{"formula": "BiTaOF6", "sg": "No. 4", "xc": "HSE", "calculated minimum direct band gap [eV]": 5.98, "calculated SOC-corrected band gap [eV]": 4.91}
{"formula": "Cs3BAs2", "sg": "No. 15", "xc": "HSE", "calculated minimum direct band gap [eV]": 2.39}
{"formula": "tetragonal tungstic oxide", "sg": "No. 129", "xc": "HSE", "calculated minimum direct band gap [eV]": 1.76, "density [g/cc]": 6.94, "energy above the lowest-energy combination of other phases [meV/atom]": 8, "measured": "WO3 (P21/c): smallest direct gap 3.5 eV (direct optical gap, photoelectrochemical); WO3 (monoclinic, P21/c): density 7.2 g/cm³"}
{"formula": "Ba2Sn", "sg": "No. 225", "xc": "HSE", "calculated minimum direct band gap [eV]": 0.53, "density [g/cc]": 4.36, "energy above the lowest-energy combination of other phases [meV/atom]": 43}
{"formula": "NaMgNbO4", "sg": "No. 143", "xc": "HSE", "calculated minimum direct band gap [eV]": 5.05}
{"formula": "CsAsO3", "sg": "No. 36", "xc": "HSE", "calculated minimum direct band gap [eV]": 5.38}
{"formula": "RuPdP4", "sg": "No. 4", "xc": "r2SCAN+rVV10", "calculated minimum direct band gap [eV]": 0.53}
{"formula": "KGaSe2", "sg": "No. 15", "xc": "HSE", "calculated minimum direct band gap [eV]": 3.43}
{"formula": "LaTiNbO6", "sg": "Cm", "xc": "HSE", "calculated minimum direct band gap [eV]": 4.92}
{"formula": "Na2SrHgSb2", "sg": "No. 26", "xc": "HSE", "calculated minimum direct band gap [eV]": 0.24}
{"formula": "CsK2BiF6", "sg": "No. 47", "xc": "HSE", "calculated minimum direct band gap [eV]": 6.35, "density [g/cc]": 4.49, "energy above the lowest-energy combination of other phases [meV/atom]": 76}
{"formula": "Rb4ZnO3", "sg": "No. 2", "xc": "HSE", "calculated minimum direct band gap [eV]": 3.05}